First-principles data

Task: estimate the PET-OMat-S (machine-learned potential) result for La2FeAlO6 (R-3) (-1.6% biaxial strain in the (0001) plane).
Answer: volume 11.2 Å³ per atom

Q: What does r2SCANh give for triclinic H₂O₃Te (P1) (under 5 GPa)?
A: The calculated smallest direct gap is 4.703 eV.

Task: estimate the r2SCAN+D3(BJ) result for trigonal ordered In₀.₇₅Ga₀.₂₅Se₀.₇₅S₀.₂₅ (P3m1) (biaxially strained by -2% in the (0001) plane).
Answer: strain normal to the (0001) plane 1.219 %

Experimentally, AlP (F-43m) has a smallest direct gap of 3.6 eV (298 K, at zone centre).
Task: estimate the GW (G₀W₀@PBE) result for wurtzite AlP (P63mc).
Answer: calculated smallest direct gap 3.220 eV

Task: estimate the rev-vdW-DF2 result for In2Al4N5Sb (P3m1) (+2% biaxial strain in the (0001) plane, other dimensions held).
Answer: density of states within about 0.4 eV of the Fermi level 0.121 states/eV per atom and mean in-plane stress, positive in tension 5.693 GPa

Q: What does DFT (PBEsol) give for trigonal AlAsGaN (P3m1) (uniaxial strain ε = +1.2% along [11-20])?
A: The mean transverse strain is -0.357 %.

Task: estimate the DFT (PBEsol) result for tetragonal lithium gold antimonide LiAu₂Sb₂ (I4/mmm) (under 2 GPa).
Answer: calculated band gap 0.00 eV

As measured, unstrained ZnO (wurtzite, P63mc) has a hole mass of 0.59 m_e (single value).
Task: estimate the DFT (PBEsol) result for ZnO (P42/mnm) (+2% biaxial strain in the (001) plane).
Answer: hole mass (harmonic mean over directions) 0.348 m_e, energy relative to the unstrained cell 3.948 meV/atom and mean in-plane stress, positive in tension 2.793 GPa